Calculated properties

compound	symmetry	case	method	remark	result
InN	-	interstitial As (Asᵢ)	HSE06 + a hydrogenic model with r2SCAN's band mass	an unsure finite-size correction; a lower state may be missing; this method missed its lab check	trap level E_t − E_v (3+/2+) 0.63 eV; trap depth E_c − E_t (3+/2+) 0.05 eV; trap level E_t − E_v (2+/+) 0.66 eV; trap depth E_c − E_t (2+/+) 0.02 eV; trap level E_t − E_v (+/0) 0.68 eV; donor ionization energy (+/0) 0.00 eV
bare (0001) face of ruthenium	-	reaction HfCp(NMe2)3 → C11H22HfN3* + H* (by C-H scission; HfCp(NMe2)3 = (cyclopentadienyl)tris(dimethylamido)hafnium) at a full inhibitor layer of thiophene (bound by thiophene → C4H4S*; 2.5 per nm²), slab cell with a surface area of 1.57 nm²	rev-vdW-DF2//r2SCAN+rVV10	not checked against measurements	transition-state energy relative to the separated reactants -0.06 eV; activation barrier from the adsorbed state 0.77 eV; increase in TS energy caused by the inhibitor, relative to the uninhibited surface, each at its best site 2.27 eV; ΔE, separated reactants → adsorbed products -0.13 eV
cubic Y₂O₃	Ia3̄	interstitial O neighboring interstitial O (Oᵢ–Oᵢ), charge 0, atom: Y with 7 O at 2.22 to 2.36 Å, 2.2 Å from the defect	PBEsol ΔSCF on r2SCAN geometries	such values missed their lab check, which had only other elements	Y 3d core-level shift relative to the same site in the perfect crystal -0.26 eV; Y 3d BE shift referenced to the mean over Y sites in the pristine host -0.28 eV
second transition state in the aqueous cleavage of the Si-O bond of SiF3-OSO2OH (a cluster model of SiO2 in sulfuric acid) by H3PO4	-	3 further explicit waters, etchant at 1 mol/L, associative path; at this point: Si-O forms	ωB97M-V/SMD//B3LYP-D4	-	WBI(Si–O_leaving) 0.50; intrinsic atomic orbital (IAO) charge on the Si center 2.02 e; intrinsic atomic orbital (IAO) charge of the departing oxygen -0.95 e; Wiberg bond index of the forming Si–O bond 0.04